Calculated properties

We ran r2SCAN+rVV10 on Pt3Se5Te3Zr in P3m1, no. 156 and found that its volume is 23.6 Å³/atom.
When Ag5NiPt4 in Pmmm, no. 47 (constrained to the Co5Pt4Ni lattice) is calculated with PBEsol+DMFT, the largest lasting moment of a d shell in the paramagnet is 0.271 μB, the largest instantaneous moment of a d shell is 0.955 μB and the mass enhancement of the quasiparticles is 1.234.
When ordered Sb2S1.5SeTe0.5 in P3m1, no. 156 (-1.5% uniaxial deformation along [1-100]) is calculated with r2SCAN+D3(BJ), the volume is 26.6 Å³/atom.
When C8H24Cl2CuN4O8 in P-1 is calculated with TM, the magnetic moment is 0.02 μB/atom.